Computed values

AgNa$_2$Br$_3$ [Immm, No. 71], at the lattice parameters of Na$_2$AgCl$_3$ / DFT-r2SCAN / lowest zone-centre optic mode frequency (negative when imaginary) 42.41 cm^-1 / average ε$_∞$ 3.658 / static refractive index n(0) averaged over directions 1.912
Na$_2$SiSO$_6$ [R3, No. 146] / M11-L (remark: doubtful) / m$_h$* (harmonic average over directions) 7.398 mₑ